DFT results

r2SCAN meta-GGA predicts that V_O defect in amorphous InGaZnO4 with a low density of 5.53 g/cm³ (sample #7 (168 atoms), Fermi level at the CBM, relative to ½O2) (remark: a learned potential made the glass; not checked against measurements) has a min. E_f over sites (charge state +2) of 1.96 eV.